DFT results

With transition-state theory on optB88-vdW//r²SCAN+rVV10, we obtain for the reaction Ru(EtCp)(dmpd) → C14H19Ru* + H* (by C-H scission; Ru(EtCp)(dmpd) = (2,4-dimethylpentadienyl)(ethylcyclopentadienyl)ruthenium) at a full inhibitor layer of 3-hexyne (bound by hexyne → C6H9* + ½ H2; 2.7 per nm²) on clean Cu(111) surface (1.48 nm² cell, gas at 10 Pa) (remark: not checked against measurements; an unconfirmed saddle; the inhibitors move aside, over an unknown barrier; with estimated vibrations) an activation energy of the reaction from the adsorbed state, from the local Arrhenius slope at 250 °C of 1.72 eV, a lg(k/s⁻¹) for the reaction starting from the adsorbed state, 250 °C of -2.5 and a log10 of the fraction of impinging molecules that react at 250 °C of -14.5. Calculations on the reaction Ru(dmbd)(CO)3 → Ru(dmbd)(CO)2* + CO (Ru(dmbd)(CO)3 = tricarbonyl(2,3-dimethylbutadiene)ruthenium) on hydroxylated m-HfO2(-111) (2.3 terminal OH/nm², 2.3 bridging OH/nm²) (1.31 nm² cell, gas at 10 Pa) with transition-state theory on HSE06-D3(BJ)//r²SCAN+rVV10 (remark: r2SCAN+rVV10 missed its lab check on sticking probabilities; with estimated vibrations) yield an activation energy of the reaction from the adsorbed state, from the local Arrhenius slope at 250 °C of 1.49 eV, a lg(k/s⁻¹) for the reaction starting from the adsorbed state, 250 °C of -0.8, a log10(k_−1/s⁻¹) for the reverse step at 250 °C of 4.2 and a log10 of the fraction of impinging molecules that react at 250 °C of -9.9. With transition-state theory on rev-vdW-DF2//r²SCAN+rVV10, we obtain for the reaction Hf(NMe2)4 → C8H23HfN4* + H* (by C-H scission; Hf(NMe2)4 = tetrakis(dimethylamido)hafnium) at a full inhibitor layer of diethyl disulfide (bound by Et2S2 → 2 C2H5S*; 2.7 per nm²), less one molecule per cell, on clean W(110) surface (1.48 nm² cell, gas at 10 Pa) (remark: not checked against measurements; an unconfirmed saddle; with estimated vibrations) an activation energy of the reaction from the adsorbed state, from the local Arrhenius slope at 250 °C of 0.50 eV, a lg(k/s⁻¹) for the reaction starting from the adsorbed state, 250 °C of 3.7, a log10(k_−1/s⁻¹) for the reverse step at 250 °C of 2.5 and a log10 of the fraction of impinging molecules that react at 250 °C of -9.0. With transition-state theory on rev-vdW-DF2//r²SCAN+rVV10, we obtain for the reaction Ru(cymene)(chd) → C16H21Ru* + H* (by C-H scission, and then H2O leaves to the gas, taking the surface's OH with it; Ru(cymene)(chd) = (1,3-cyclohexadiene)(p-cymene)ruthenium) on wurtzite CoO(0001) with 5.7 bridging OH per nm² (a model of cobalt's native oxide) (1.40 nm² cell, gas at 10 Pa) (remark: this method missed its lab check on sticking probabilities; a lower path may exist; this method nearly closes the oxide's gap; with estimated vibrations) an activation energy of the reaction from the adsorbed state, from the local Arrhenius slope at 250 °C of 1.15 eV, a lg(k/s⁻¹) for the reaction starting from the adsorbed state, 250 °C of 1.1, a log10(k_−1/s⁻¹) for the reverse step at 250 °C of 7.8 and a log10 of the fraction of impinging molecules that react at 250 °C of -9.4. With transition-state theory on r²SCAN+rVV10, we obtain for the reaction [C2H5S2]* + Ru(tmm)(CO)3 → [C2H5S2]Ru(tmm)(CO)2* + CO (Ru(tmm)(CO)3 = tricarbonyl(trimethylenemethane)ruthenium) at a full inhibitor layer of 1,2-ethanedithiol (bound by ethanedithiol → C2H5S2* + ½ H2; 3.4 per nm²), less one molecule per cell, on clean TiN(100) (1.78 nm² cell, gas at 10 Pa) (remark: not checked against measurements; a higher saddle may lie on the way; an unconfirmed saddle; the reference layer relaxed to a lower form; with estimated vibrations) an activation energy of the reaction from the adsorbed state, from the local Arrhenius slope at 250 °C of 1.77 eV, a log10(A / s⁻¹) for the reaction from the adsorbed state at 250 °C of 13.1, a lg(k/s⁻¹) for the reaction starting from the adsorbed state, 250 °C of -4.0 and a log10 of the fraction of impinging molecules that react at 250 °C of -14.6. With transition-state theory on HSE06-D3(BJ)//r²SCAN+rVV10, we obtain for the reaction N-H* + Ru(EtCp)2 → N-Ru(EtCp)* + EtCpH (Ru(EtCp)2 = bis(ethylcyclopentadienyl)ruthenium) at a full inhibitor layer of (3-aminopropyl)triethoxysilane (bound by APTES → SiC9H22NO3* + H*; 1.7 per nm²) on amorphous Si3N4 with 4.3 NH2 and 4.3 NH per nm² (1.16 nm² cell, gas at 10 Pa) (remark: not checked against measurements; an unconfirmed saddle; its edge-sharing tetrahedra may be unusually reactive; one patch of a glass that a learned potential made; the reference layer relaxed to a lower form; the slab has a lower form; with estimated vibrations) an activation energy of the reaction from the adsorbed state, from the local Arrhenius slope at 250 °C of 2.85 eV, a lg(k/s⁻¹) for the reaction starting from the adsorbed state, 250 °C of -14.5, a log10(k_−1/s⁻¹) for the reverse step at 250 °C of 11.0 and a log10 of the fraction of impinging molecules that react at 250 °C of -25.1. With transition-state theory on HSE06-D3(BJ)//r²SCAN+rVV10, we obtain for the reaction O-H* + Ru(EtCp)2 → O-Ru(EtCp)* + EtCpH (Ru(EtCp)2 = bis(ethylcyclopentadienyl)ruthenium) at a full inhibitor layer of (dimethylamino)dimethyl(octyl)silane (bound by SiMe2(nOct)(NMe2) + H* → SiC10H23* + C2H7N; 2.8 per nm²), less one molecule per cell, on amorphous SiO2 surface bearing 4.1 OH groups per nm² (1.45 nm² cell, gas at 10 Pa) (remark: not checked against measurements; an unconfirmed saddle; one patch of a glass that a learned potential made; the reference layer relaxed to a lower form; the slab has a lower form; with estimated vibrations) an activation energy of the reaction from the adsorbed state, from the local Arrhenius slope at 250 °C of 2.37 eV, a lg(k/s⁻¹) for the reaction starting from the adsorbed state, 250 °C of -11.8, a log10(k_−1/s⁻¹) for the reverse step at 250 °C of 10.3 and a log10 of the fraction of impinging molecules that react at 250 °C of -22.5. Calculations on the reaction Mo(C6H6)(C6H5)* + H2 → Mo(C6H5)(H2)* + C6H6 (with the co-reactant's H-H bond parted) on Cu2O(100) with 5.6 bridging OH per nm² (a model of copper's native oxide), carrying the product of Mo(C6H6)2 → C12H11Mo* + H* (by C-H scission) (1.43 nm² cell, gas at 10 Pa) with transition-state theory on optB88-vdW//r²SCAN+rVV10 (remark: not checked against measurements; a higher saddle may lie on the way; a lower path may exist; an approximate top, which may be no true saddle; an unconfirmed saddle; the precursor's own reaction is doubtful; with estimated vibrations) yield an activation energy of the reaction from the adsorbed state, from the local Arrhenius slope at 250 °C of 1.42 eV, a lg(k/s⁻¹) for the reaction starting from the adsorbed state, 250 °C of -1.5 and a log10 of the fraction of impinging molecules that react at 250 °C of -14.4. Calculations on the reaction Hf(NMe2)4 → C8H23HfN4* + H* (by C-H scission; Hf(NMe2)4 = tetrakis(dimethylamido)hafnium) at a full inhibitor layer of p-toluidine (bound by toluidine → C7H8N* + ½ H2; 1.9 per nm²), less one molecule per cell, on bare Ru(0001) (1.57 nm² cell, gas at 10 Pa) with transition-state theory on rev-vdW-DF2//r²SCAN+rVV10 (remark: not checked against measurements; with estimated vibrations) yield an activation energy of the reaction from the adsorbed state, from the local Arrhenius slope at 250 °C of 0.25 eV, a lg(k/s⁻¹) for the reaction starting from the adsorbed state, 250 °C of 10.7, a log10(k_−1/s⁻¹) for the reverse step at 250 °C of 5.7 and a log10 of the fraction of impinging molecules that react at 250 °C of 0.0. With transition-state theory on optB88-vdW//r²SCAN+rVV10, we obtain for the reaction Ru(C6H6)(chd·H)* + H2 → Ru(chd·H)(H2)* + C6H6 on amorphous MoO3 with 4.1 OH per nm² (a model of molybdenum's native oxide), carrying the product of O-H* + Ru(C6H6)(chd) → O-Ru(C6H6)(chd·H)* (1.46 nm² cell, gas at 10 Pa) (remark: not checked against measurements; a lower path may exist; from a constrained structure, not a true saddle; its electronic state is in doubt; one patch of a glass that a learned potential made; the precursor's own reaction is doubtful; with estimated vibrations) an activation energy of the reaction from the adsorbed state, from the local Arrhenius slope at 250 °C of 1.39 eV, a lg(k/s⁻¹) for the reaction starting from the adsorbed state, 250 °C of -2.0 and a log10 of the fraction of impinging molecules that react at 250 °C of -15.0. With transition-state theory on r²SCAN+rVV10, we obtain for the reaction [C6H6N]* + MoO2Cl2 → Cl* + [C6H6N]MoO2Cl at a full inhibitor layer of aniline (bound by aniline + OH* → C6H6N* + H2O; 3.3 per nm²), less one molecule per cell, on hydroxylated hexagonal La2O3(0001), with 10.0 OH per nm² (1.20 nm² cell, gas at 10 Pa) (remark: not checked against measurements; from a constrained structure, not a true saddle; the products lie above the transition state; the slab has a lower form; the surface has many forms, and lower ones may exist; with estimated vibrations) an activation energy of the reaction from the adsorbed state, from the local Arrhenius slope at 400 °C of 0.34 eV, a log10(A / s⁻¹) for the reaction from the adsorbed state at 400 °C of 13.2, a lg(k/s⁻¹) for the reaction starting from the adsorbed state, 400 °C of 10.7 and a log10 of the fraction of impinging molecules that react at 400 °C of 0.0. With transition-state theory on HSE06-D3(BJ)//r²SCAN+rVV10, we obtain for the reaction Mo(CO)3(cht·H)* + H2 → MoH(CO)3* + cht·H2 on amorphous WO3 with 4.1 OH per nm² (a model of tungsten's native oxide), carrying the product of O-H* + Mo(cht)(CO)3 → O-Mo(CO)3(cht·H)* (1.46 nm² cell, gas at 10 Pa) (remark: not checked against measurements; a higher saddle may lie on the way; one patch of a glass that a learned potential made; the precursor's own reaction is doubtful) an activation energy of the reaction from the adsorbed state, from the local Arrhenius slope at 250 °C of 1.16 eV, a lg(k/s⁻¹) for the reaction starting from the adsorbed state, 250 °C of -1.2 and a log10 of the fraction of impinging molecules that react at 250 °C of -13.3. With transition-state theory on rev-vdW-DF2//r²SCAN+rVV10, we obtain for the reaction Ru(tmm)(CO)3 → Ru(tmm)(CO)2* + CO* (Ru(tmm)(CO)3 = tricarbonyl(trimethylenemethane)ruthenium) on Co(0001), with a full layer of H in fcc hollows (0.84 nm² cell, gas at 10 Pa) (remark: this method missed its lab check on sticking probabilities; a lower path may exist; another reaction may be faster) an activation energy of the reaction from the adsorbed state, from the local Arrhenius slope at 250 °C of 2.14 eV, a lg(k/s⁻¹) for the reaction starting from the adsorbed state, 250 °C of -9.5, a log10(k_−1/s⁻¹) for the reverse step at 250 °C of -1.2 and a log10(forward TOF / s⁻¹) at 250 °C, without the back reaction of -19.2. With transition-state theory on rev-vdW-DF2//r²SCAN+rVV10, we obtain for the reaction MoCl5 → MoCl5* (between the inhibitors) at a full inhibitor layer of hexanethiol (bound by HexSH → C6H13S* + ½ H2; 5.9 per nm²), less one molecule per cell, on bare Mo(110) (1.54 nm² cell, gas at 10 Pa) (remark: not checked against measurements; from a constrained structure, not a true saddle; the adsorbed precursor is ionized, so this holds only at about one per cell; the inhibitors move aside, over an unknown barrier; the reference layer relaxed to a lower form; the top may be a constrained point on the way into the layer; with estimated vibrations) an activation energy of the reaction from the adsorbed state, from the local Arrhenius slope at 400 °C of 0.80 eV and a lg(k/s⁻¹) for the reaction starting from the adsorbed state, 400 °C of 6.2. With transition-state theory on optB88-vdW//r²SCAN+rVV10, we obtain for the reaction O-H* + Ru(EtCp)2 → O-Ru(EtCp)* + EtCpH (Ru(EtCp)2 = bis(ethylcyclopentadienyl)ruthenium) at a full inhibitor layer of (dimethylamino)trimethylsilane (bound by SiMe3(NMe2) + H* → SiC3H9* + C2H7N; 2.8 per nm²) on OH-terminated wurtzite ZnO(0001) with a bridging hydroxyl density of 5.6 nm⁻² (1.44 nm² cell, gas at 10 Pa) (remark: not checked against measurements; from a constrained structure, not a true saddle; the polar slab has an unscreened field; with estimated vibrations) an activation energy of the reaction from the adsorbed state, from the local Arrhenius slope at 250 °C of 4.69 eV, a lg(k/s⁻¹) for the reaction starting from the adsorbed state, 250 °C of -32.3 and a log10 of the fraction of impinging molecules that react at 250 °C of -45.2. Calculations on the reaction Ta(NMe2)5 → Ta(NMe2)4* + NMe2* (Ta(NMe2)5 = pentakis(dimethylamido)tantalum) at a full inhibitor layer of aniline (bound by aniline → C6H6N* + ½ H2; 3.9 per nm²) on bare cubic-phase TaN(100) with a distortion (1.54 nm² cell, gas at 10 Pa) with transition-state theory on optB88-vdW//r²SCAN+rVV10 (remark: not checked against measurements; a structure isn't fully relaxed; from a constrained structure, not a true saddle; its electronic state is in doubt; the ideal slab's distortion is peculiar to this cell; with estimated vibrations) yield an activation energy of the reaction from the adsorbed state, from the local Arrhenius slope at 250 °C of 6.61 eV, a lg(k/s⁻¹) for the reaction starting from the adsorbed state, 250 °C of -53.5 and a log10 of the fraction of impinging molecules that react at 250 °C of -65.4.